Calculated properties

Crystal; Symmetry; Case; Functional; Remark; Result
gaseous SnMe3(dmp); -; name: (3-dimethylaminopropyl)trimethyltin; binary-encounter-Bethe (BEB) theory on G0W0 levels//ωB97X-D3(BJ); not checked against measurements; electron impact energy at maximum σ_ion 69 eV
one zirconium atom on an unsupported, defect-free monolayer of 1T-PtS2; -; -; HSE06+rVV10 on r²SCAN+rVV10 geometries; "not checked against measurements; may not be converged; a trap on the path costs more to leave"; ΔE‡ for passage through the sheet, relative to the landing site 0.50 eV
β-Si3N4(0001) (NH2: 6.0 nm⁻², NH: 6.0 nm⁻²); -; band of the scissor of NH2 bonded to Si (7 modes per cell) at the reacting site before the step N-H* + HfI4 → N-HfI3* + HI, supercell cross-section 1.5 nm²; PBEsol; not checked against measurements; IR intensity per cell with the field normal to the surface 210 km/mol
gas-phase ion-pair formation e⁻ + IrCp(NCMe) → Ir(NCMe)⁺ + Cp⁻ + e⁻; -; NCMe: acetonitrile; ωB97M-V//ωB97X-D3(BJ); "not checked against measurements; far from the other functionals"; reaction threshold energy from thermochemistry at 0 K 9.59 eV
polar orthorhombic (Pca21) HfO2 with Y on 6.25% of the cation sites and Ta on 6.25% of the cation sites; -; (001) film at -2% biaxial strain, one quasi-random Hf28Y2Ta2O64 cell, uniform polarization reversal with the polar and spacer layers swapping roles; PBEsol; "the same calculation in r2SCAN+rVV10 missed its lab check; real films switch at far lower fields"; "forward intrinsic coercive field (maximum-slope estimate from the switching path) 16.7 MV/cm; ideal coercive field from the steepest point of the switching energy profile, backward 17.9 MV/cm"
amorphous Ga-Zn mixed oxide with a molar Ga-to-Zn ratio of 1:1; -; "O atom (bonded to 2 Ga and 1 Zn; to 2 Ga and 2 Zn without the defect; 3.78 Å from the defect) at an O vacancy (charge +2; the missing O was bonded to 2 Ga and 1 Zn; nearest metals Ga at 1.6 Å, Ga at 2.0 Å, Zn at 2.0 Å, Zn at 3.0 Å and Zn at 3.4 Å)"; r2SCAN; "not checked against measurements; a learned potential made the glass; includes a lasting rearrangement of the glass; without the cell's charged background, about 0.2 eV higher per unit of positive charge; with the core hole its sign may differ"; "initial-state oxygen 1s core-electron binding energy minus its mean value in the film without defects -0.13 eV; initial-state ΔBE(O 1s) vs. the same atom without the defect 0.23 eV"
monoclinic ZrO2; P21/c; Mg on Zr's site next to Sc on Zr's site, charge -1, atom: Mg with 7 O at 2.04 to 2.32 Å, part of the defect; r2SCAN; -; QTAIM atomic charge of Mg in the ground state 1.71 e
RhCl(CO)2* → Rh(CO)2* + Cl* on Si-terminated RhSi(011) (MnP type, b < a < c) with 7.6 I nm⁻² preadsorbed; -; cell cross-section 1.58 nm^2; r²SCAN+rVV10//rev-vdW-DF2; "the same calculation in rev-vdW-DF2 missed its lab check on clean surfaces' barriers; the saddle is mainly another motion than the bond's breaking"; energy barrier for the surface reaction from the adsorbed initial state 1.24 eV
reaction MoCl4(g) + 10 SiH2Cl2(g) → MoSi2(s) + 8 SiHCl3(g) + 6 H2(g); -; -; r²SCAN+rVV10//rev-vdW-DF2; this method missed its lab check, putting depositions too far uphill; "reaction energy from total electronic energies -4.67 eV; reaction free energy at 200 °C with each gas at 1 bar -5.68 eV; reaction free energy at 300 °C with each gas at 1 bar -5.85 eV; reaction free energy at 400 °C with each gas at 1 bar -6.03 eV"
iridium; Fm-3m, cubic; cleavage along a (111) plane doped with Au at Ir sites, 3.91 Au atoms/nm² (1 per 4 primitive surface cells), charge-neutral supercell, cleaved between atomic layers 2.22 Å apart; r2SCAN; not checked against measurements; "change in work of separation per Au solute atom vs. the undoped crystal, without surface relaxation -1.16 eV; maximum traction under rigid separation 35.7 GPa; relative change in maximum cleavage stress compared with the pristine crystal -15.9 %"
an O vacancy with added H near the interface of amorphous ZrO2 on amorphous Al2O3; -; 0.6 Å into the amorphous ZrO2 from interface 1; HSE06; "one site in one model; a lower structure may be missing; the passivant doesn't stay bonded at the defect; a nearby site is lower; a lower state of another sort isn't counted; includes a wider rearrangement of the stack; its depth differs with its charge; not checked against measurements"; "binding energy relative to interstitial H 5.8 Å into amorphous ZrO2, bound positive, Fermi level at the amorphous ZrO2 valence band edge -0.75 eV; hydrogen binding energy with respect to interstitial H 5.8 Å into amorphous ZrO2 (positive = bound), Fermi level in the middle of the amorphous ZrO2 band gap -0.75 eV"
fragmentation of adsorbed Al(CH2CHCH2)(C2H5) into Al(CH2CHCH2) and C2H5 adspecies on Al-terminated Ni2Al3(10-11); -; -; harmonic transition-state theory on r²SCAN+rVV10//rev-vdW-DF2; "the same calculation in rev-vdW-DF2 missed its lab check on barriers; the saddle has no imaginary mode on a rigid slab; the barrier may be too low, as DFT didn't follow the whole path"; "log₁₀ of the forward rate constant kf (s⁻¹) at 200 °C 3.2; log₁₀ of the forward rate constant kf (s⁻¹) at 300 °C 5.1; log₁₀ of the forward rate constant kf (s⁻¹) at 400 °C 6.4; log10(k_rev/s⁻¹) at 300 °C, per site at unit coverages 4.4"
germanium; -; phosphorus–phosphorus complex (P_Ge–P_Ge), spin-polarized, total moment 1 μB at charge state +1 and 0 μB at charge state 0; HISS; "the pair isn't bound at some charges; such barriers missed their lab check, and real ones can be far lower"; "Marcus barrier for electron capture in charge state +1 0.16 eV; classical thermal barrier for hole capture from the 1D configuration-coordinate model, starting charge state 0 0.14 eV; nonradiative hole capture barrier in the Marcus approximation, charge state 0 before capture 0.09 eV"
an extra Re atom in amorphous TiSi; -; relaxed from the largest voids, mean over sites; r2SCAN; "this method missed its lab check; a learned potential made the glass; single hops understate the barrier to diffusion"; "min Em (single hop) 1.41 eV; E_sol at the saddle point of the easiest hop, referenced to bulk Re 1.40 eV"
indium phosphide; -; phosphorus–tin complex (P_In–Sn_In), charge +1, Cs symmetry, local vibrational mode: the 8th highest of 11, mostly of atoms other than the defect's P, in a phonon gap; r2SCAN; -; "highest proportion of the mode's vibrational kinetic energy localised on any one of the 3 P neighbours 2.26 Å from the P of the defect 0.64; 2nd largest fractional contribution to the kinetic energy of the mode among the 3 phosphorus atoms 2.26 Å from the defect's phosphorus atom 0.13; fraction of the mode's kinetic energy on a nearby In atom 0.08; proportion of the mode's vibrational kinetic energy localized on one P neighbor 2.26 Å from the P of the defect (3rd highest of 3 such neighbors) 0.04; fraction of the mode's kinetic energy localized on the defect's P atom 0.03"
Cl_O in amorphous In-Zn oxide (In:Zn = 1:5); -; mean over sites, Fermi level at the conduction band minimum, against ½Cl2 and ½O2; HSE06 (relaxed in HSE06); "a learned potential made the glass; not checked against measurements; the sites that gave a value needn't be typical; some sites trap no further electrons; some of its traps are shallow in r2SCAN, and may ionise in a larger cell"; E_form, charge state -1 3.35 eV
antipolar orthorhombic Pbca ZrO2 with an indium cation fraction of 6.25% and a compensating oxygen-vacancy concentration of 1.56% of O sites; -; on a (111) polar-phase template at +2% epitaxial strain, in its own energetically favored orientation, one Zr30In2O63 quasirandom configuration; LDA; not checked against measurements; "min(apc, bpc, cpc) 5.044 angstrom; second-longest pseudocubic lattice parameter 5.096 angstrom; longest edge of the pseudocubic cell 5.245 angstrom"
Al2O3 on InGaZnO4 (both amorphous); -; "O atom (bonded to 1 H at 0.99 Å and 2 Al at 1.77 to 1.99 Å; bonded to the added H; 4.1 Å into the amorphous Al2O3 from the interface) at an O vacancy with added H (charge +3; 3.4 Å into the amorphous Al2O3 from the interface) in a stack"; r²SCAN ΔSCF on HSE06 geometries; "atoms' shifts narrowly missed their lab check; one small model of the interface; includes a wider rearrangement of the stack; atoms move off their sites; the passivant doesn't stay bonded at the defect"; O 1s XPS peak shift toward higher binding energy from the average position inside the amorphous Al2O3 before the defect is introduced 1.50 eV
SiH3CH3(ads) → SiH2CH3(ads) + H(ads) on iPr-amd-precovered (1.3 nm⁻²) Ni/Si-terminated NiSi(111); -; 1.54 nm² cell, iPr-amd: N,N'-diisopropylacetamidinate; rev-vdW-DF2; "not checked against measurements; an adsorbed state may be short-lived"; ΔEr (each adsorbed species calculated separately) -0.94 eV
wurtzite GaN; P63mc; Tc on Ga's site, charge +1, spin 1/2, about Cs symmetry, nucleus: N with 1 Tc at 1.92 Å and 3 Ga at 1.98 to 2.01 Å, 1.92 Å from the atom with the most spin; r²SCAN on HSE06 geometries; -; "quadrupolar coupling constant CQ for nitrogen-14 0.10 MHz; net spin within the atom's Voronoi cell 0.049 electrons"
C_O + H near the interface of amorphous SiO2 on amorphous InGaZnO4; -; distance from interface 2 into the amorphous InGaZnO4: 2.2 Å; HISS; "one site in one model; shallow levels aren't counted; the passivant doesn't stay bonded at the defect; includes a wider rearrangement of the stack"; "equilibrium trap charge state with EF at Ev of a-InGaZnO4 7 e; q at EF = E_CBM of amorphous InGaZnO4 -1 e"
amorphous In-Zn oxide (In:Zn = 5:1); -; O atom (bonded to 3 In at 2.07 to 2.15 Å), defect-free, quenched sample 6; r2SCAN; "such values missed their lab check; a learned potential made the glass"; "oxygen-17 quadrupolar coupling C_Q 4.10 MHz; asymmetry parameter of the nuclear quadrupole interaction 0.84"
hexagonal La2O3, clean (0001) surface; -; ordered monolayer of the sulfonic acid C6H6O3S (R-SO3H → RSO3* + H*, R = phenyl, H* on a surface anion), 3.74 molecules/nm², 2 per cell; BEEF-vdW on rev-vdW-DF2 geometries; "this kind of calculation missed its lab check; such changes were mostly too negative; includes a rearrangement of the surface"; surface-dipole contribution to the work function change on coating (vacuum-level step, no band bending) -0.90 eV
transition state of the gas-phase oxidative addition WCp2 + H2S → WHCp2(SH); -; triplet channel; ωB97X-D3(BJ); -; "imaginary frequency magnitude 624 cm-1; Hirshfeld group charge Q of the atoms originating from the first reactant 0.24 e; fragment spin population of reactant 1 1.45"
α-cristobalite SiO2(101) with OSiMe3 and OH coverages of 2.4 and 2.4 nm⁻²; -; Ta atom (bonded to 5 F, and to O of the surface) of intact adsorbed TaF5, adsorbed at an areal density of 0.61/nm²; r²SCAN on r²SCAN+rVV10 geometries; "one of several forms of this termination; less sure, as electrons probably drifted into a level that the hole pulls down"; "q_Bader(Ta) with the core hole (hole charge included) 3.08 e; adsorbate Bader electron gain in the core-hole state (overstates charge transfer) 0.32"
exchange reaction TaH2Br3(g) + AlH3(g) → TaH3Br2(g) + AlH2Br(g); -; -; transition-state theory with Eckart tunneling on PW6B95-D3(BJ)//ωB97X-D3(BJ); "not checked against measurements; in ωB97M-V at 300 °C it's limited by collisions, so only an upper bound; overstated, as the saddle lies below the reactants; the pair may be trapped as a complex"; "log10 k at 100 °C (high-pressure limit, k in cm³ molecule⁻¹ s⁻¹) -9.4; log10 k at 200 °C (high-pressure limit, k in cm³ molecule⁻¹ s⁻¹) -9.3; log10 k at 300 °C (high-pressure limit, k in cm³ molecule⁻¹ s⁻¹) -9.3; log10 k at 400 °C (high-pressure limit, k in cm³ molecule⁻¹ s⁻¹) -9.3"
a-InGaZnO4 model prepared by cooling at 270 K/ps; -; "O atom (bonded to 1 In, 2 Ga and 1 Zn; 3.60 Å from the defect) at interstitial H (charge +1; as a hydroxyl; nearest metals Ga at 2.4 Å, Zn at 2.5 Å, Ga at 3.2 Å, Ga at 3.3 Å and In at 3.4 Å)"; r2SCAN; "such values missed their lab check; a learned potential made the glass"; "oxygen-17 quadrupolar coupling C_Q 4.46 MHz; asymmetry parameter of the nuclear quadrupole interaction 0.29"
(110)-oriented GaAs whose outermost Ga atoms each carry one OH and whose outermost As atoms each carry one H; -; "surface O atom (bonded to Ga, and to Al of the adsorbate; 0.1 Å below the adsorbate-free surface's top heavy atom) beside the adsorbed product of the step O-H* + AlMe3 → O-AlMe2* + CH4, adsorbed at an areal density of 0.74/nm²"; r²SCAN on r²SCAN+rVV10 geometries; "the surface is metastable, as it has a lower form; the product may have lower forms"; "atoms-in-molecules (AIM) charge on O in the ground state -1.41 e; q_Bader(O) with the core hole (hole charge included) -0.84 e"
water attack on cluster-modeled SiO2 (Si(OH)F2-OSiH3) with Si-O bond rupture in aqueous solution; -; cluster-continuum, 1 added explicit waters, pure H2O, addition–elimination via an adduct; r²SCAN-D4/SMD//B3LYP-D4; "this method missed its lab check; in ωB97M-V/SMD it lies below a neighboring minimum, so is no barrier from that side"; "Gibbs free energy of TS3 (H transfer) relative to the separated reactants at 25 °C 44.8 kJ/mol; free energy of the Si–O bond-breaking transition state TS4 relative to the isolated reactants at 25 °C 36.2 kJ/mol"
amorphous In-Ga-Zn oxide (In:Ga:Zn = 1:4:1); -; "O atom (bonded to 1 In and 2 Ga; 3.37 Å from the defect) at interstitial H (charge -1; as a hydroxyl; nearest metals Zn at 2.4 Å, Ga at 2.5 Å, Zn at 2.6 Å, Ga at 2.6 Å and In at 3.1 Å)"; LAK on r²SCAN geometries; "such values missed their lab check; a learned potential made the glass; metals trap two of the electrons, and in HSE06 such forms are almost never as stable as charge +1; includes a lasting rearrangement of the glass"; oxygen-17 quadrupolar coupling C_Q 5.04 MHz
SiO2 on (11-20)-oriented SiC (4H polytype); -; "O atom (bonded to 3 Si at 1.67 to 1.79 Å; bonded to the added Si; 1.3 Å into the amorphous SiO2 from the interface) at Si on C's site (charge +2; 0.3 Å into the 4H-SiC from the interface) in a stack"; HSE06; "one small model of the interface; includes a wider rearrangement of the stack; atoms move off their sites"; q_O (IAO, ground state) -0.85 e
an extra O atom in amorphous ZrB2; -; in one cell, at the most stable site, with nearby atoms Zr 2.10, Zr 2.12, Zr 2.14, Zr 2.19 Å away, without zero-point energy; RPBE on rescaled r²SCAN geometries; "not checked against measurements; a learned potential made the glass"; dissolution energy per atom from gaseous triplet O2 at the most stable site -3.56 eV